| formula | case | method | remark | result |
|---|---|---|---|---|
| the reaction SiCH3* + H* → CH4* + Si* on Co/Si-terminated CoSi(100) | - | r2SCAN+rVV10//rev-vdW-DF2 | not checked against measurements; the slab's lower magnetic state isn't used | reaction energy (each species adsorbed separately) 0.14 eV |
| amorphous Si3N4 with 4.3 NH2 and 4.3 NH per nm² | etch step (*N)2(*NH)SiF + HF(g) + H2O(g) → (*N)(*NH)SiF2 + *NH + H2O(g) (HF breaking the Si-N back bond (to *N), with H2O as the proton's relay), at the Si that starts bonded to F at 1.61, N at 1.70, N at 1.78 and N at 1.82 Å, whose 1.78 Å bond breaks, 1.16 nm² cell | rev-vdW-DF2//r2SCAN+rVV10 | not checked against measurements; its edge-sharing tetrahedra may be unusually reactive; one patch of a glass that a learned potential made; one site of one small amorphous model; the surface is metastable, as it has a lower form | reaction energy (from the separated reactants to the separated products) -0.99 eV; reaction energy (from the separated reactants to the adsorbed products, before desorption) -1.52 eV |
| the reaction C2H6* → C2H5* + H* on Ru(10-11) | - | r2SCAN+rVV10//rev-vdW-DF2 | not checked against measurements | reaction energy (each species adsorbed separately) -0.65 eV |
| reaction TiF4* + SiH3* → TiF3* + SiH3F* on Si-terminated C49-TiSi2(021) (axes a < c < b) | - | rev-vdW-DF2 | this method puts whole depositions too far uphill; the surface itself rearranges | reaction energy (each species adsorbed separately) -0.11 eV |
| a-HfSiO4 | reaction Hf-O + H2O → Hf-OH + H-O of one molecule with one Hf-O bond, mean over 3 typical bonds | rev-vdW-DF2 on r2SCAN+rVV10 geometries | the same calculation in r2SCAN+rVV10 missed its lab check on reaction energies; a learned potential made the glass; the search is unsure in glasses with a metal; many such bonds gave no path; at some sites the attacked bond doesn't fully break | reaction energy (from the free gas and the empty glass, negative if favourable) 0.00 eV |
| reaction Al(N(CH3)2)2(Cp)* → Al(N(CH3)2)2* + (Cp)* on Al-terminated θ-CuAl2(001) | - | rev-vdW-DF2 | this method puts whole depositions too far uphill | reaction energy (each species adsorbed separately) -0.13 eV |
| Cu2O(100) with 5.6 bridging OH per nm² (a model of copper's native oxide) | reaction Ta(NMe2)5 → Ta(NMe2)4* + NMe2* (with further changes of bonds; Ta(NMe2)5 = pentakis(dimethylamido)tantalum), 1.43 nm² cell | optB88-vdW//r2SCAN+rVV10 | not checked against measurements; other bonds change too | reaction energy (from the separated reactants to the adsorbed products, with the surface annealed) -2.02 eV |
| amorphous Al2O3 film surface with an areal OH density of 7.2/nm² | reaction Mo(CO)6 → Mo(CO)5* + CO at a full inhibitor layer of butanoic acid (bound by nPrCOOH + OH* → C4H7O2* + H2O; 4.5 per nm²), less one molecule per cell,, 1.11 nm² cell | HSE06-D3(BJ)//r2SCAN+rVV10 | not checked against measurements; one patch of a glass that a learned potential made; the reference layer relaxed to a lower form; the slab has a lower form | reaction energy (from the separated reactants to the adsorbed products) 0.98 eV; reaction energy (from the separated reactants to the separated products) 0.95 eV |